## pristine molybdenum (110) substrate, surface Mo atom (bonded to 10 Mo, and to Ti of the adsorbate; level with the adsorbate-free surface's top heavy atom) beside the adsorbed product of the step TiCl3* → TiCl2* + Cl* (earlier: TiCl4 dissociates at its bond to Cl), adsorption density 0.89 nm⁻²
PBEsol ΔSCF on r2SCAN+rVV10 geometries results
remark: its lab check passed, but had no case like this; the product may have lower forms
molybdenum 3d5/2 electron binding energy below the Fermi level after calibration against a single experimental peak: 227.46 eV
Mo 3d5/2 core-level shift with respect to the substrate line: -0.44 eV